| Formula | Symmetry | Theory | Magnetic moment per atom [μB per atom] |
|---|---|---|---|
| Sn2As12P7 | P-3 | r²SCAN | 0.0 |
| Li7B2 | Cmmm, orthorhombic | r²SCAN | 0.0 |
| TiMo2NiB3 | Cmcm | r2SCAN+rVV10 | 0.0 |
| KLi2CuF5 | Amm2, orthorhombic | r²SCAN | 0.0 |
| SnF4 | I4/mmm | r2SCAN+rVV10 | 0.0 |
| Mn3Pd3Si2As | P-62m | r²SCAN | 1.1 |
| CsLiPbGeO4 | Cmc21 | r²SCAN | 0.0 |
| LiCa2AuP2 | Pnma | r²SCAN | 0.0 |
| titanium triselenide | Cmcm, orthorhombic | r2SCAN+rVV10 | 0.0 |
| Ca2Mg4Cd5 | Ibam | GGA-PBEsol | 0.0 |
| TaPt2Cu | I4/mmm, tetragonal | GGA-PBE | 0.0 |
| Rb2NbOCl5 | Pc, monoclinic | r²SCAN | 0.0 |